Calculated properties

Pr4Y11S22 in #12; r2SCAN; mean Bader charge on praseodymium atoms: 1.94 e; mean Bader charge on yttrium atoms: 2.03 e; mean Bader charge on sulfur atoms: -1.37 e
TlCoF5 in C2/c; r²SCAN+U; mean Bader charge on thallium atoms: 1.98 e; mean Bader charge on cobalt atoms: 1.59 e; mean Bader charge on fluorine atoms: -0.72 e
Ni4Cu3Si in #139; r2SCAN; mean Bader charge on nickel atoms: -0.14 e; mean Bader charge on copper atoms: 0.04 e; mean Bader charge on silicon atoms: 0.43 e
KCd2GaO4 in #121; r2SCAN; mean Bader charge on potassium atoms: 0.82 e; mean Bader charge on cadmium atoms: 1.23 e; mean Bader charge on gallium atoms: 1.88 e; mean Bader charge on oxygen atoms: -1.29 e
C6H14N2O9 in C2/c; r²SCAN+rVV10; mean Bader charge on carbon atoms: 1.26 e; mean Bader charge on hydrogen atoms: 0.43 e; mean Bader charge on oxygen atoms: -1.25 e; mean Bader charge on nitrogen atoms: -1.18 e
KCaCeBr6 in #163; r²SCAN+U; mean Bader charge on potassium atoms: 0.87 e; mean Bader charge on calcium atoms: 1.57 e; mean Bader charge on cerium atoms: 2.01 e; mean Bader charge on bromine atoms: -0.74 e
Hf3PdPt2Zn2Al in #38; r2SCAN; mean Bader charge on hafnium atoms: 1.78 e; mean Bader charge on palladium atoms: -1.88 e; mean Bader charge on platinum atoms: -2.42 e; mean Bader charge on zinc atoms: -0.09 e; mean Bader charge on aluminum atoms: 1.57 e
Ga2Sn in #139; r2SCAN; mean Bader charge on gallium atoms: -0.02 e; mean Bader charge on tin atoms: 0.04 e
Fr2MnCl4 in I4/mmm; r²SCAN+U+rVV10; mean Bader charge on francium atoms: 0.88 e; mean Bader charge on manganese atoms: 1.46 e; mean Bader charge on chlorine atoms: -0.80 e
CaGaGe in #12; r2SCAN; mean Bader charge on calcium atoms: 1.35 e; mean Bader charge on gallium atoms: -0.22 e; mean Bader charge on germanium atoms: -1.13 e
CsEuZnTe3 in #63; r²SCAN+rVV10; mean Bader charge on cesium atoms: 0.78 e; mean Bader charge on europium atoms: 1.53 e; mean Bader charge on zinc atoms: 0.53 e; mean Bader charge on tellurium atoms: -0.95 e
RbCd3Br7 in C2/m; r²SCAN+rVV10; mean Bader charge on rubidium atoms: 0.86 e; mean Bader charge on cadmium atoms: 1.08 e; mean Bader charge on bromine atoms: -0.59 e